orthorhombic PdCu3 [Pmm2, No. 25]
functional: HSE06
remark: doubtful: it includes the strain energy of another functional's geometry
formation energy: -0.11 eV/atom

tetragonal SrRuRhP2 [I-4m2, No. 119]
functional: SevenNet-l3i5 (machine-learned potential)
shear modulus (Hill average): 26.42 GPa
Young's modulus (Hill average): 71.74 GPa
elastic constant C11: 179.0 GPa
elastic constant C12: 97.13 GPa
elastic constant C13: 52.31 GPa
elastic constant C33: 81.44 GPa

hexagonal Y3CuSnS7 [P63, No. 173], +1% (0001) biaxial strain
functional: PBEsol
static dielectric constant: 17.0

hexagonal Ti6CN5 [P-6m2, No. 187]
functional: PET-OMat-S (machine-learned potential)
formation energy: -1.25 eV/atom